Task: estimate the r2SCAN on r2SCAN+rVV10 geometries result for a free-standing (111) slab of polar orthorhombic (Pca21) ZrO2 with 5 cation layers (polar axis c, with 2 × (O replaced by 2 F) on each face per 46 Å² cell) (remark: not checked against measurements; includes the effect of the field from its faces' net charge; it may have no barrier to the lower form; only metastable).
Answer: excess energy normalised to surface area, averaged over both sides, taking the crystal and free HF and H2O at 0 K as zero -0.155 J/m^2, energy with respect to the bulk monoclinic (P21/c) phase and isolated HF and H2O molecules at 0 K 5.8 meV per cation and reaction energy relative to the bare film per O replaced by 2 F, consuming HF and releasing H2O (negative if favorable) -2.146 eV

Q: What does r2SCAN+rVV10//rev-vdW-DF2 give for the transfer of an N,N'-diisopropylacetamidinato ligand from Al(iPr-amd)Cl2* to the Al/Co-terminated CoAl(110) surface, leaving AlCl2* (iPr-amd: N,N'-diisopropylacetamidinate) (remark: this method puts whole depositions too far uphill; the program warned about an electronic state; the slab's lower magnetic state isn't used)?
A: The reaction energy at infinite separation of the adsorbed species is -0.11 eV.

Q: What does DD-r2SCAN give for As substituting for O (AsO) in monoclinic Ga2O3 (on the O site with 4 Ga neighbours at a mean 2.01 Å, net spin 1 μB at charge +4 and 0 μB at charge +3) (remark: it has rearranged away from the named sites; one charge is never the lowest (negative U); an unsure charge correction; one vibration describes it poorly; such values missed their lab check)?
A: The electron–phonon coupling strength (Huang–Rhys factor) in charge state +4, from the geometry of charge state +3 is 53, the effective phonon energy ħΩ in charge state +4, along the +4/+3 configuration coordinate is 28 meV, the electron–phonon coupling strength (Huang–Rhys factor) in charge state +3, from the geometry of charge state +4 is 58, the effective phonon energy ħΩ in charge state +3, along the +4/+3 configuration coordinate is 24 meV and the 0 K emission peak width (FWHM) for capture of a CBM electron by the +4 charge state is 0.43 eV.

Q: What does transition-state theory on rev-vdW-DF2//r2SCAN+rVV10 give for the reaction AcOH → C2H3O2* + H* (by C-H scission; AcOH = acetic acid) on bare Mo(110) (1.12 nm² cell, gas at 10 Pa) (remark: this method missed its lab check on sticking probabilities; the adsorbed molecule has a nearly broken bond; with estimated vibrations)?
A: The lg(k/s⁻¹) for the reaction starting from the adsorbed state, 250 °C is 7.5.

Q: What does r2SCAN+rVV10 give for the reaction Si(nPr)(OMe)3 → Si(nPr)(OMe)2* + OMe* (opening one of the surface's Si-Si bonds; Si(nPr)(OMe)3 = trimethoxy(propyl)silane) on dimerized Si(100)-(2×1) surface saturated with one H atom per dimer atom (1.18 nm² cell) (remark: this method missed its lab check on barriers)?
A: The surface reaction barrier starting from the adsorbed state is 1.66 eV and the transition-state energy relative to the separated reactants is 1.18 eV.

Q: What does optB88-vdW on rev-vdW-DF2 geometries give for an ordered monolayer of the carboxylic acid C5H10O2 (R-COOH → RCOO* + ½ H2, R = butyl) on clean Cu(111) (3.64 molecules per nm², 1 per cell) (remark: not checked against measurements; noisy by about 0.05 eV)?
A: The surface work function prior to functionalisation is 5.08 eV.

Task: estimate the PBEsol ΔSCF on r2SCAN+rVV10 geometries result for an N atom (bonded to H and 2 C, and to Ir of the surface) of intact adsorbed pyrrole on clean Ir(111) (coverage 0.98 per nm²) (remark: its lab check passed, but had no case like this).
Answer: N 1s BE (vs. E_F, one-point calibration to experiment) 400.38 eV

Task: estimate the ωB97M-V//ωB97X-D3(BJ) result for the product complex of the gas-phase ligand exchange Ru(Me-amd)2(CO)2 + AlH3 → RuH(Me-amd)(CO)2 + AlH2(Me-amd) (singlet; Me-amd: N,N'-dimethylacetamidinate) (remark: not checked against measurements).
Answer: H(298 K) − ΣH(free reactants, 298 K) -257.1 kJ mol⁻¹

Task: estimate the DD-PBE0 on HSE06 geometries result for W on In's site next to a vacancy of Ga in InGaZnO4 (P2/m) (Ga and Zn ordered in rows, charge +1, spin 1/2, on the In site with 6 O at a mean 2.19 Å, about C1 symmetry, nucleus: W with 7 O at 1.79 to 2.41 Å, part of the defect, 4.52 Å from the atom with the most spin) (remark: not fully relaxed).
Answer: local spin population from Voronoi analysis 0.000 electrons

Q: What does HSE06 on r2SCAN geometries give for an In atom (bonded to 6 O; 3.01 Å from the defect) at interstitial H (charge +1; as a hydroxyl; nearest metals In at 2.7 Å, In at 2.8 Å, In at 2.8 Å, In at 3.0 Å and In at 3.0 Å) in amorphous In-Ga-O with In:Ga = 3:1 (remark: such values missed their lab check, which had only other elements; a learned potential made the glass; includes a lasting rearrangement of the glass)?
A: The quadrupole coupling constant C_Q of ¹¹⁵In is -180 MHz.

Task: estimate the r2SCAN meta-GGA result for SnO2 (P42/mnm) with Sb on 3.12% of the Sn sites (8.6×10²⁰ cm⁻³) (periodic array of neutral dopants, at the undoped r2SCAN lattice, no spin-orbit coupling) (remark: not checked against measurements).
Answer: number of delocalised electrons contributed per dopant 1

Q: What does LAK on r2SCAN geometries give for a Zn atom (bonded to 4 O; 2.39 Å from the defect) at interstitial H (charge +1; as a hydroxyl; nearest metals Zn at 2.4 Å, Zn at 2.4 Å, Zn at 2.5 Å, Zn at 2.9 Å and Zn at 2.9 Å) in amorphous In-Zn-O with In:Zn = 1:3 (remark: such values missed their lab check; a learned potential made the glass)?
A: The nuclear quadrupole coupling constant C_Q of ⁶⁷Zn is -19.6 MHz.